An In atom (bonded to 6 O; 3.78 Å from the defect) at interstitial H (charge -1; as H on metal; nearest metals Ga at 1.6 Å, In at 2.5 Å, In at 2.5 Å, Zn at 2.6 Å and Ga at 2.6 Å) in InGaZnO4 in a low-density amorphous state at 5.53 g/cm³ was studied in HSE06 on r2SCAN geometries (remark: such values missed their lab check, which had only other elements; a learned potential made the glass; usually not the lowest form at this charge), where its quadrupole coupling C_Q of ¹¹⁵In equals 218 MHz.